First-principles data

Within DD-r²SCANH, ordered Cs0.5Rb0.5CaP in P4mm is found to have a calculated minimum vertical band gap of 3.122 eV.
Na2NiPbO4 in P2/m was studied in CHGNet 0.3.0 (machine-learned potential), where its lowest optical phonon frequency at Γ (imaginary shown as negative) equals 100.5 cm^-1.